First-principles data

| Compound | Space group | Case | Functional | Remark | Result |
|---|---|---|---|---|---|
| CuGeO2 | - | sheet, on the lattice of CuSnO2 | DFT (LDA) | doubtful | density of states N(E) averaged over approximately E<sub>F</sub> ± 0.2 eV 0.229 states/eV per atom |
| HfMo<sub>4</sub>CN<sub>4</sub> | #44 | - | DFT (LDA) | doubtful: it includes the strain energy of another functional's geometry | E<sub>form</sub> -0.77 eV/atom |